diamond cubic Si [Fd-3m], Ag on Si's site, charge 0, spin 1/2, about Cs symmetry, nucleus: Si with 4 Si at 2.35 to 2.36 Å, 3.78 Å from the atom with the most spin, mean of 4 alike by DD-PBE0 on HSE06 geometries (remark: not the lowest state that a search found; not HSE06's ground state; may be spin-contaminated; sensitive to the k-mesh; rough, as it's sensitive to the k-mesh; the isotropic part lacks core polarization) => ²⁹Si isotropic hf coupling (Axx + Ayy + Azz)/3 -18.9 MHz, anisotropic part b of the silicon-29 hyperfine interaction (where A∥ = a + 2b) -4.28 MHz